First-principles data

[r2SCAN] Cs2PtI3F3 (space group Fmm2): calculated smallest direct gap = 1.009 eV
[PBE0] rhombohedral GaF3 (space group R-3c, No. 167): calculated smallest direct gap = 7.820 eV [measured: band gap 9.8 eV]
[LDA] orthorhombic SrIn2Se4 (space group Cccm, No. 66): calculated smallest direct gap = 1.605 eV
[HSE06@PBE] tetragonal Cs3NbO8 (space group I-42m, No. 121): calculated smallest direct gap = 5.304 eV